Compound	Space group	Functional	E_form [eV per atom]
O5 Pt1 Sn3	No. 7	r2SCAN+rVV10	-1.49
Cs4 Cu1 Sb3	No. 4	DFT (r2SCAN)	-0.49
Ba1 Hf2 N4 Sr1	No. 4	DFT (r2SCAN)	-1.47
Al1 F1 N2 O6	No. 15	r2SCAN+rVV10	-1.21